{"compound": "Nb3Fe8Zn", "space_group": "P3m1", "method": "GGA-PBEsol", "volumetric mass density [g cm⁻³]": 8.97, "decomposition energy (negative if stable) [meV atom⁻¹]": -2, "D(EF) [per eV per atom]": 0.88}
{"compound": "Co3ZrO5", "space_group": "P63mc", "method": "r²SCAN+U", "volumetric mass density [g cm⁻³]": 5.37, "decomposition energy (negative if stable) [meV atom⁻¹]": 79}